DFT results

Y2InGa (P4/mmm) by DFT (r2SCAN) -> mean imaginary part of the interband dielectric function from 800 to 2500 nm 32
Zr5C4O (Immm) by DFT (r2SCAN) -> mean imaginary part of the interband dielectric function from 800 to 2500 nm 17
CeMg2Si2-type BaPd₂As₂ by DFT (r2SCAN) -> mean imaginary part of the interband dielectric function from 800 to 2500 nm 15
Ni5CuAl6 (Cmmm) by DFT (r2SCAN) -> mean imaginary part of the interband dielectric function from 800 to 2500 nm 11
tetragonal MgCuSn₂As₄ (I4̄) by r²SCAN+rVV10 -> mean imaginary part of the interband dielectric function from 800 to 2500 nm 6.7
rhombohedral Sc₂Mg₃ (R3̄m) by DFT (r2SCAN) -> mean imaginary part of the interband dielectric function from 800 to 2500 nm 54
hexagonal Zr₂Mo₃Ir (P6₃/mmc) by DFT (r2SCAN) -> mean imaginary part of the interband dielectric function from 800 to 2500 nm 54
tetragonal Sc₅Ru₄Al (P4/mmm) by DFT (r2SCAN) -> mean imaginary part of the interband dielectric function from 800 to 2500 nm 16